Computed values

Compound  Symmetry  System  Method  Remark  Result
CaClI  C2/m  +3% uniaxial strain along [001]  rVV10  -  energy relative to the unstrained cell 2.867 meV/atom; uniaxial stress, positive in tension 0.904 GPa
Li2KInCl6  R-3, No. 148  -  MACE-MPA-0 (machine-learned potential)  -  volume 27.7 Å³/atom
NbNi2Si2  Fmmm, No. 69  -  HSE06  -  density of states within about 0.4 eV of the Fermi level 0.325 states/eV per atom
Li2GeI4  C2/m, No. 12  -  PBEsol  -  static permittivity 24.0
La7In  Fm-3m, No. 225  uniaxial strain ε = +1.5% along [110]  PBEsol  -  density 7.085 g/cm³; mean distance to the nearest neighbour 3.546 Å; shortest distance from La to its first shell of neighbours 3.546 Å; longest distance from La to its first shell of neighbours 3.603 Å; mean transverse strain -0.392 %
MgScWO4  Imma  -  HSE06  -  density of states within about 0.4 eV of the Fermi level 0.206 states/eV per atom
Ir5Pt  Cmmm  -  HSE12s  -  volume 14.1 Å³/atom
AlO  I4/mmm  -  MS2  -  calculated band gap 3.02 eV
MgZn3Se4  P-4m2, No. 115  at the lattice parameters of MgZn3S4  r2SCAN  -  static permittivity 7.5
MgLuScIn  F-43m, No. 216  -  SG4  -  elastic constant C44 66.39 GPa; Poisson's ratio (Hill average) 0.281
Li5Ag  P-62m  -  PBEsol  -  bulk modulus 22 GPa
BaSrZnGe  Amm2, No. 38  -  PET-OMat-S (machine-learned potential)  -  shear modulus (Hill average) 11.59 GPa; Young's modulus (Hill average) 29.56 GPa; Poisson's ratio (Hill average) 0.276; longitudinal speed of sound in a polycrystal 2.877 km/s; transverse speed of sound in a polycrystal 1.601 km/s; elastic Debye temperature 164.9 K
Cu2TeI3Br3  P1, No. 1  -  LDA  doubtful: this method may have relaxed the cell to another structure than the given one  energy of formation -0.51 eV/atom
Ca4Ru  Pm-3m, No. 221  -  vdW-DF3-opt2  -  density of states within about 0.2 eV of the Fermi level 0.932 states/eV per atom; shear modulus (Hill average) 14.91 GPa; Young's modulus (Hill average) 38.08 GPa; elastic constant C11 59.34 GPa; elastic constant C12 13.06 GPa; elastic constant C44 11.02 GPa
Zr2CO  R-3m, No. 166  uniaxial strain ε = -1% along [0001]  r2SCAN  -  lattice constant a 3.290 Å; lattice constant c 16.13 Å; density 6.937 g/cm³; mean distance to the nearest neighbour 2.298 Å; shortest distance from C to its first shell of neighbours 2.268 Å; longest distance from C to its first shell of neighbours 2.268 Å
Zn2GeSiSb3P  P1, No. 1  -  PET-OMAD-S (machine-learned potential)  -  lowest optical phonon at the zone centre (negative if imaginary) 57.32 cm⁻¹
Ga2Al2NP3  C2, No. 5  -  vdW-DF3-opt2  -  mean electron mass 0.20 m_e
HfTiMoNi  P4mm, No. 99  -  LDA  -  density of states within about 0.2 eV of the Fermi level 0.884 states/eV per atom; mean Fermi velocity 3.238 10⁵ m/s
VRuCo2  P4/mmm, No. 123  -  HISS  -  volume 11.2 Å³/atom
KPS  P21/m, No. 11  -  SevenNet-0 (machine-learned potential)  without LO-TO splitting  top optical phonon 515 cm-1
LiLu2AuO2Te2  P-4m2, No. 115  -  r2SCAN  -  energy of formation -2.12 eV/atom
Ga4Te3Se  P3m1, No. 156  -  r2SCAN+D3(BJ)  -  volume 29.0 Å³/atom
Cs3RbN6Br2  P4, No. 75  -  r2SCAN+D3(BJ)  doubtful  mean electron mass 0.74 m_e
Hf3SSe4Te  P3m1, No. 156  uniaxial strain ε = -0.5% along [11-20]  HSE06+D3(BJ)  -  density of states within about 0.2 eV of the Fermi level 0.120 states/eV per atom; energy relative to the unstrained cell 0.227 meV/atom; uniaxial stress, positive in tension -0.617 GPa
Fr2CdH4  I4/mmm, No. 139  -  r2SCAN  -  mean electron mass 0.32 m_e
MnAgF6  R-3, No. 148  -  PBEsol  doubtful  density 4.487 g/cm³; lattice constant a 5.041 Å
Ba2RuInO6  Fm-3m, No. 225  ε_biax = +1.5% in the (111) plane  r2SCAN  not the ground state  net moment 0.30 μB/atom
Ba2CdO3  P-3m1, No. 164  -  LDA  -  calculated smallest direct gap 2.194 eV
LiIBr2  P63/mmc, No. 194  uniaxial strain ε = +1% along [1-100]  r2SCAN  -  volume 31.7 Å³/atom
Y3N2  R-3m, No. 166  at the lattice parameters of Sc3N2  HSE06  -  calculated band gap 0.00 eV
SiSn  R-3m, No. 166  -  r2SCAN  -  density of states within about 0.2 eV of the Fermi level 0.171 states/eV per atom
VFeCoGa  F-43m, No. 216  ε_biax = -1.6% in the (001) plane  PBEsol  -  density of states within about 0.2 eV of the Fermi level 0.817 states/eV per atom; mean Fermi velocity 1.463 10⁵ m/s; spin polarisation near the Fermi level 71.65 %; largest spin moment on one atom 0.529 μB; energy relative to the unstrained cell 2.248 meV/atom; mean in-plane stress, positive in tension -1.941 GPa